First-principles data

With HSE06 multiphonon and radiative capture in SRH statistics, we obtain for barium in Al9Ga11In16N36 of thickness 30 nm a log10 of the Shockley–Read–Hall lifetime of -8.26 s.